DFT results

Compound, System, Functional, Remark, Transition level ε(-1/0) measured down from the CBM [eV], Transition level ε(-2/-1) measured down from the CBM [eV], Transition level ε(-1/0) measured from the VBM [eV], Transition level ε(-2/-1) measured from the VBM [eV]
O interstitial in 10:1:1 (In:Ga:Zn) amorphous In-Ga-Zn oxide, "site that forms a peroxide in charge state 0, with one O bonded to Zn at 2.10 Å and In at 2.28 Å and the other to In at 2.18, 2.19 and 2.37 Å", HSE06 hybrid DFT, "a learned potential made the glass; not checked against measurements, and a related check on crystals missed; a single hole may be bound too weakly; one site in one model; includes a lasting rearrangement of the glass", 0.03, 0.88, 2.08, 1.22